| compound | space group | method | result |
|---|---|---|---|
| Li2B2Se5 | C2/c | r2SCAN | shear modulus 32 GPa; E 78 GPa |
| (1 0 1)-oriented Co3In2Sn2 surface | Immm | r2SCAN | surface energy 0.97 J/m2 |